First-principles data

According to DFT-PBEsol, PtCo$_{3}$ in No. 44 has a magnetic moment of 1.35 μB per atom.

At the DFT (LDA) level, Cs$_{2}$Ba$_{2}$AsSb in No. 99 shows a hole mass (harmonic mean over directions) of 0.788 m_e.

According to rVV10, CuCoSe$_{2}$ in No. 115 (remark: not the ground state) has a magnetic moment of 0.51 μB per atom.

According to TASK, Zn$_{2}$AlNS$_{2}$ in No. 36 has a hole mass (harmonic mean over directions) of 0.659 m_e.